Calculated properties

* AlN, Y_Al–Zn_Al complex, charge 0, spin 1/2, about Cs symmetry, nucleus: Al with 4 N at 1.85 to 1.89 Å, 1.87 Å from the atom with the most spin, mean of 2 alike: DD-PBE0 on HSE06 geometries (remark: the isotropic part lacks core polarization) isotropic ²⁷Al HFCC -23.1 MHz, ²⁷Al dipolar hyperfine coupling b (A∥ = a_iso + 2b) 0.62 MHz
* corundum (Al₂O₃), C_Al–Zn_Al complex, charge -1, spin 1/2, about C1 symmetry, nucleus: Al with 6 O at 1.75 to 2.12 Å, 3.09 Å from the atom with the most spin: PBEsol on HSE06 geometries (remark: the isotropic part lacks core polarization) isotropic ²⁷Al HFCC 23.0 MHz, ²⁷Al dipolar hyperfine coupling b (A∥ = a_iso + 2b) 1.68 MHz